LAK run on AlZr₃ in Pm3̄m (remark: not checked against measurements) finished: Fermi surface area (both spin channels included) = 21.2 Å⁻², average carrier speed at the Fermi level = 4.05 ×10⁵ m/s, electronic density of states at the Fermi energy, N(E_F) = 0.701 states/(eV atom)
DFT-HSE06 run on Heusler Ag₂InLi (remark: not checked against measurements) finished: Fermi surface area (both spin channels included) = 32.2 Å⁻², average carrier speed at the Fermi level = 14.7 ×10⁵ m/s, electronic density of states at the Fermi energy, N(E_F) = 0.246 states/(eV atom)
LAK run on orthorhombic RuScSi (remark: not checked against measurements) finished: Fermi surface area (both spin channels included) = 22.4 Å⁻², average carrier speed at the Fermi level = 3.02 ×10⁵ m/s, electronic density of states at the Fermi energy, N(E_F) = 0.826 states/(eV atom)
RPBE run on Al₃Cu₂ in P3̄m1 (remark: not checked against measurements) finished: Fermi surface area (both spin channels included) = 24.3 Å⁻², average carrier speed at the Fermi level = 9.80 ×10⁵ m/s, electronic density of states at the Fermi energy, N(E_F) = 0.269 states/(eV atom)